Calculated properties

amorphous SiO2 film surface with an areal OH density of 4.1/nm², WCl5 adsorbed on a full inhibitor layer of bis(dimethylamino)dimethylsilane (bound by SiMe2(NMe2)2 + H* → SiC4H12N* + C2H7N; 2.1 per nm²), 1.45 nm² cell by HSE06-D3(BJ)//r2SCAN+rVV10 (remark: not checked against measurements; one patch of a glass that a learned potential made; the slab has a lower form) → ΔE_ads for the molecularly adsorbed state (negative = stable) -1.10 eV